DFT results

At the r²SCAN level, an As dangling bond, one As, one Ga and one In backbond, near the Al$_2$O$_3$/In$_{0.5}$Ga$_{0.5}$As(001) interface with As-terminated In$_{0.5}$Ga$_{0.5}$As (1.4 Å into the In0.5Ga0.5As from interface 2, the lower As-terminated (001) face of In0.5Ga0.5As against Al2O3, total charge +1, reaction: As-H + H on an anion → bare As + H2) (remark: one path at one site in one model; the bonds that change differ from those named; not checked against measurements) shows an initial state energy (E$_{IS}$) with respect to the isolated neutral DB, gaseous H$_2$ and a hole at the In$_{0.5}$Ga$_{0.5}$As valence band edge of 0.18 eV and a transition-state energy relative to an isolated neutral dangling bond, gas-phase H$_2$ and a hole at the valence-band maximum of In$_{0.5}$Ga$_{0.5}$As of 1.05 eV.